{"compound": "MnNi3", "space_group": "P63/mmc", "method": "r²SCAN+SOC", "net magnetic moment μ [Bohr magnetons per atom]": 1.38, "measured": "MnNi3 (Cu3Au type (L1_2), Pm-3m): saturation moment per atom 1.02 μB"}
{"compound": "Sn3S4SeTe", "space_group": "#156", "method": "r²SCAN+D3(BJ)", "E_form [eV per atom]": -0.44}